formula  method  remark  result
Mo((CH3)3CN) adspecies on (111)-oriented Mo  rev-vdW-DF2  -  Bader net charge Q_ads -0.72 e; work function change upon adsorption at one adsorbate per 1.2 nm² -0.51 eV; highest-frequency harmonic mode of the adsorbate 3001 cm-1
SiClI2/MoSi2(10-11) (hexagonal phase, Si termination)  rev-vdW-DF2  the surface itself rearranges; some starts fell apart, so it may be short-lived  Bader net charge Q_ads -0.32 e; work function change upon adsorption at one adsorbate per 1.07 nm² -0.27 eV; highest-frequency harmonic mode of the adsorbate 499 cm-1